GGA-PBEsol predicts that orthorhombic Zr2SiPb (Pmn21, No. 31) has a volume of 20.6 Å³/atom.
GGA-PBEsol predicts that orthorhombic Ir5NiGe3Si3 (Imm2, No. 44) (on the lattice of Co5NiGe3Si3) has a nearest-neighbor distance averaged over all atoms of 2.383 Å and an average distance from the Ir site to the atoms in its nearest-neighbour shell of 2.550 Å.
PET-MAD-S 1.6+D3(BJ) (machine-learned potential) gives RbSnBr3 (Pm-3m) (-1% biaxial strain in the (111) plane) an elastic strain energy of 0.531 meV/atom and a mean biaxial stress (tension positive) of -0.225 GPa.
rigid-ion Morse (force field) predicts that orthorhombic ordered Mg0.5Zn0.5O (Pmmn, No. 59) (+2% biaxial strain in the (010) plane) has an elastic strain energy of 7.092 meV/atom and a mean biaxial stress (tension positive) of 5.803 GPa.